formula & space group & system & theory & remark & common logarithm of the equilibrium pair formation constant at 100 °C (pairs over the product of unbound solutes, each normalised per host atom, at infinite dilution) & common logarithm of the equilibrium pair formation constant at 400 °C (pairs over the product of unbound solutes, each normalised per host atom, at infinite dilution) \\
\hline
Mo & Im$\bar{3}$m, No. 229 & Mn_Mo-C_i pair, supercell size: 108 sites & RPBE on rescaled r2SCAN geometries & not checked against measurements; the functionals find different magnetic states; the interaction reaches far, so further shells and periodic images may matter; only an order of magnitude, with no vibrational entropy & 11.0 & 6.2 \\
Ru & P6$_{3}$/mmc, No. 194 & interstitial-substitutional O-S pair (S on the Ru site), supercell size: 96 sites & r2SCAN & not checked against measurements; the interaction reaches far, so further shells and periodic images may matter; only an order of magnitude, with no vibrational entropy & 17.0 & 9.5 \\
Cu & Fm$\bar{3}$m, No. 225 & Al-Mo complex formed by replacing two Cu atoms with one Al and one Mo, supercell size: 108 sites & r2SCAN & not checked against measurements; may not be converged with the k-mesh; only an order of magnitude, with no vibrational entropy & 2.5 & 2.1 \\